Computed values

CsBi in P21/c was studied in PBE+D3(BJ), where its theoretical band gap equals 0.3 eV.